Calculated properties

Formula; Case; Functional; Remark; Result
SiO₂ (nitrided) on SiC (4H polytype, polar planes); "O vacancy (charge +2; 1.5 Å into the amorphous SiO2 from the interface at the C face (000-1) of 4H-SiC; nearest its centre are O at 1.8 Å, Si at 2.2 Å and Si at 2.2 Å) in a stack"; PBEsol on HSE06 geometries; "atoms' shifts narrowly missed their lab check; one small model of the interface"; "defect-induced initial-state O 1s CLS of a single atom at 1.8 Å from the centre of the defect 2.41 eV; defect-induced Si 2p XPS binding energy shift in the initial-state approximation for the one atom of the lower-valued of 2 types located 2.2 Å from the center of the defect 1.99 eV; defect-induced Si 2p XPS binding energy shift in the initial-state approximation for the one atom of the higher-valued of 2 types located 2.2 Å from the center of the defect 2.11 eV; defect-induced initial-state C 1s CLS of a single atom at 2.6 Å from the centre of the defect 2.00 eV; defect-induced initial-state O 1s CLS of a single atom at 2.8 Å from the centre of the defect 1.81 eV; defect-induced initial-state O 1s CLS of a single atom at 2.9 Å from the centre of the defect 1.09 eV"
all-amorphous Al₂O₃-on-In₃GaZn₂O₈ stack; "O vacancy with added H and F (charge +2; 1.5 Å into the amorphous Al2O3 from the interface; nearest its centre are F at 1.2 Å, Al at 1.4 Å and O at 1.7 Å) in a stack"; PBEsol on HSE06 geometries; "atoms' shifts narrowly missed their lab check; one small model of the interface; includes a wider rearrangement of the stack"; defect-induced initial-state O 1s CLS of a single atom at 4.9 Å from the centre of the defect 0.40 eV
SiO2 on Si(111) (model 2); "O dangling bond (backed by one Si) (charge 0; spin moment 1 μB; 0.7 Å into the amorphous SiO2 from the interface; nearest its centre are O at 0.0 Å, Si at 1.6 Å and O at 3.1 Å) in a stack"; PBEsol on HSE06 geometries; "atoms' shifts narrowly missed their lab check; one small model of the interface; not converged with the cell's size"; "defect-induced O 1s XPS binding energy shift in the initial-state approximation for the one atom of the lower-valued of 2 types located 3.4 Å from the center of the defect -0.35 eV; defect-induced O 1s XPS binding energy shift in the initial-state approximation for the one atom of the higher-valued of 2 types located 3.4 Å from the center of the defect -0.17 eV; defect-induced initial-state Si 2p CLS of a single atom at 3.5 Å from the centre of the defect -0.34 eV; defect-induced initial-state Si 2p CLS of a single atom at 3.6 Å from the centre of the defect -0.10 eV; defect-induced O 1s XPS binding energy shift in the initial-state approximation for the one atom of the lower-valued of 2 types located 3.8 Å from the center of the defect -0.30 eV; initial-state contribution to the defect-induced O 1s binding-energy shift ΔE_B, averaged over 2 atoms 3.8 Å from the defect center (algebraically higher of 2 distinct shifts at that distance) -0.08 eV"
all-amorphous Hf₀.₅Zr₀.₅O₂-on-SiO₂ stack; "O vacancy (charge +2; 3.1 Å into the amorphous SiO2 from the interface; nearest its centre are O at 1.2 Å, O at 1.7 Å and Si at 2.0 Å) in a stack"; PBEsol on HSE06 geometries; "atoms' shifts narrowly missed their lab check; one small model of the interface; includes a wider rearrangement of the stack"; "defect-induced initial-state O 1s CLS of a single atom at 2.7 Å from the centre of the defect 1.70 eV; defect-induced initial-state Si 2p CLS of a single atom at 3.0 Å from the centre of the defect 1.08 eV; defect-induced initial-state O 1s CLS of a single atom at 3.0 Å from the centre of the defect 0.40 eV; defect-induced O 1s XPS binding energy shift in the initial-state approximation for the one atom of the lower-valued of 2 types located 3.1 Å from the center of the defect 0.42 eV; defect-induced O 1s XPS binding energy shift in the initial-state approximation for the one atom of the higher-valued of 2 types located 3.1 Å from the center of the defect 1.78 eV; initial-state O 1s BE shift due to the defect for the atom with the 3rd highest of 3 distinct values 3.4 Å from its center 0.57 eV"
Hf₀.₅Zr₀.₅O₂ on SiO₂/Si(001); "O vacancy (charge 0; 0.1 Å into the amorphous Hf0.5Zr0.5O2 from the SiO2/Hf0.5Zr0.5O2 interface nearest the channel's lower face; nearest its centre are Si at 1.3 Å, Zr at 2.0 Å and O at 2.4 Å) in a stack"; PBEsol on HSE06 geometries; "atoms' shifts narrowly missed their lab check; one small model of the interface"; "defect-induced initial-state O 1s CLS of a single atom at 2.8 Å from the centre of the defect 0.13 eV; defect-induced initial-state O 1s CLS of a single atom at 2.9 Å from the centre of the defect 0.01 eV; defect-induced initial-state O 1s CLS of a single atom at 3.0 Å from the centre of the defect 0.08 eV; defect-induced initial-state O 1s CLS of a single atom at 3.2 Å from the centre of the defect 0.05 eV; defect-induced initial-state Si 2p CLS of a single atom at 3.3 Å from the centre of the defect -0.02 eV; defect-induced initial-state O 1s CLS of a single atom at 3.4 Å from the centre of the defect 0.20 eV"
all-amorphous SiO₂-on-InGaZnO₄ stack; "Ga vacancy with added H (charge -2; 3.0 Å into the amorphous InGaZnO4 from the interface; nearest its centre are H at 0.7 Å, O at 1.4 Å and O at 1.5 Å) in a stack"; PBEsol on HSE06 geometries; "atoms' shifts narrowly missed their lab check; one small model of the interface; includes a wider rearrangement of the stack"; "defect-induced O 1s XPS binding energy shift in the initial-state approximation for the one atom of the higher-valued of 2 types located 3.2 Å from the center of the defect 0.58 eV; defect-induced initial-state O 1s CLS of a single atom at 3.4 Å from the centre of the defect -0.59 eV; defect-induced initial-state O 1s CLS of a single atom at 3.5 Å from the centre of the defect -0.34 eV; defect-induced initial-state Ga 2p CLS of a single atom at 3.5 Å from the centre of the defect -0.55 eV; defect-induced initial-state O 1s CLS of a single atom at 3.6 Å from the centre of the defect -0.99 eV; defect-induced initial-state Ga 2p CLS of a single atom at 3.8 Å from the centre of the defect -0.48 eV"